Simulation summary

Formula & System & Functional & Remark & Result \\
\hline
Si(100)-(2×1), with one Cl on each dimer atom & etch step (*Si)2GeCl2 + Cl2(g) → (*Si)GeCl3 + *SiCl (Cl2 breaking the Ge-Si back bond; once the site has reacted with 1 Cl2; Ge in place of the reacting Si atom), 1.18 nm² cell & rev-vdW-DF2//r2SCAN+rVV10 & not checked against measurements; includes the strain of a crowded layer & pre-reaction adsorption energy, negative for a bound state -0.17 eV; reaction energy ΔE$_r$ from the isolated reactants to the product -2.12 eV \\
hydroxylated (101) surface of α-cristobalite SiO$_2$, 4.9 OH nm⁻², all single silanols & reaction O-SiH2I* + H2O → O-SiH2(OH)* + HI (co-reactant's ligand exchange; following O-H* + SiH2I2 → O-SiH2I* + HI; the grafted Si is bonded to one O of the surface), 1.63 nm² supercell & ωB97M-V//r2SCAN+rVV10 with a CCSD(T) cluster correction & not checked against measurements & adsorption energy prior to reaction, negative for binding -0.65 eV; reaction energy ΔE, separated reactants → separated products -0.48 eV; E(adsorbed products) − E(separated reactants), before desorption -0.76 eV; ΔE$_{des}$ of the gaseous product 0.27 eV \\